Calculated properties

r2SCAN meta-GGA gives triclinic La₁₂AgIr₅O₃₆ (space group P-1, no. 2) a shear modulus of elasticity of 37 GPa and a Young's modulus of elasticity of 96 GPa.

the study of doping limits (r²SCAN+rVV10, against HSE06's band edges) predicts that tetragonal MgBeTe₂ (space group I-42d, no. 122) has a p-type doping limit relative to the valence band maximum of -0.31 eV and an n-type doping limit (E_CBM − EF) of 0.56 eV.

r2SCAN meta-GGA gives the (001) surface of PrCoGe2 (space group Cmcm) an E_vac − EF of 4.0 eV.

r²SCAN+rVV10 predicts that monoclinic VTeO₄F (space group P2₁, no. 4) has a formation energy of -2.0 eV per atom.